First-principles data

Formula & System & Functional & Result \\
\hline
intermediate of the gas-phase ligand exchange Ti(N(CH3)2)2Cl2 + Al(CH3)3 → Ti(N(CH3)2)2(CH3)Cl + Al(CH3)2Cl & spin singlet, original and newly formed bonds coexisting & ωB97X-D3(BJ) & Ti-Cl distance (bond that the reaction breaks) 2.55 Å; Ti-Cl Mayer bond order (bond that the reaction breaks) 0.53; Al-C distance (bond that the reaction breaks) 2.10 Å; Al-C Mayer bond order (bond that the reaction breaks) 0.60; Ti-C distance (bond that the reaction forms) 2.31 Å; Ti-C Mayer bond order (bond that the reaction forms) 0.61 \\
the product complex of the gas-phase protolysis TiHCl3 + H2 → TiH2Cl2 + HCl & singlet & ωB97X-D3(BJ) & Ti-Cl distance (bond that the reaction breaks) 2.53 Å; Ti-Cl Mayer bond order (bond that the reaction breaks) 0.41; H-H distance (bond that the reaction breaks) 3.69 Å; H-H Mayer bond order (bond that the reaction breaks) 0.00; Ti-H distance (bond that the reaction forms) 1.66 Å; Ti-H Mayer bond order (bond that the reaction forms) 0.85 \\
homogeneous gas-phase protolytic reaction between Ti(NH$_2$)$_3$Cl and NH$_3$ producing Ti(NH$_2$)$_4$ and HCl & - & ωB97X-D3(BJ) & Ti-Cl distance (reacting bond in the first reactant) 2.24 Å; Ti-Cl Mayer bond order (reacting bond in the first reactant) 0.98; Hirshfeld charge on the Ti in the first reactant 0.54 e; H-N distance (reacting bond in the second reactant) 1.01 Å; H-N Mayer bond order (reacting bond in the second reactant) 1.00 \\
product complex for the gas-phase ligand-exchange reaction TiHCl$_3$ + AlH$_3$ → TiH$_2$Cl$_2$ + AlH$_2$Cl & 2S+1 = 1 & ωB97X-D3(BJ) & Ti-Cl distance (bond that the reaction breaks) 3.98 Å; Ti-Cl Mayer bond order (bond that the reaction breaks) 0.03; Al-H distance (bond that the reaction breaks) 1.74 Å; Al-H Mayer bond order (bond that the reaction breaks) 0.43; Ti-H distance (bond that the reaction forms) 1.79 Å; Ti-H Mayer bond order (bond that the reaction forms) 0.50 \\